{"formula": "pentaniobium trisilicide", "sg": "I4/mcm", "case": "Sc dopant on a Nb site (site 3 of 3), 10% Sc substitution", "xc": "DFT (r2SCAN)", "a-axis length [Å]": 6.607, "c-axis lattice parameter [Å]": 11.97, "mean dopant–neighbour distance over the 11 closest atoms [Å]": 2.927, "relative change in volume per atom [%]": 1.429}